We ran rev-vdW-DF2 on Br3F (space group Cmc2_1) and found that its hole effective mass mh* harmonically averaged over directions is 2.224 m_0.